DFT results

Formula & Symmetry & Case & Theory & Result \\
\hline
ZrWS3Se & Pm, no. 6 & uniaxial strain ∥ [001]: +4.5% & r2SCAN+rVV10 & lattice constant a 5.922 Å; lattice constant b 3.418 Å; lattice constant c 6.272 Å; density 5.890 g/cm³; mean distance to the nearest neighbour 2.484 Å; shortest distance from W to its first shell of neighbours 2.439 Å \\
Ti3V2 & R-3m, no. 166 & - & DFT-PBEsol & volume 15.0 Å³ per atom \\
CsScMnI6 & P312, no. 149 & - & DFT-PBEsol & energy of formation -1.22 eV per atom \\
CrRhTe & Cmcm, no. 63 & under 4 GPa pressure & r2SCAN+D3(BJ) & bulk modulus 89 GPa \\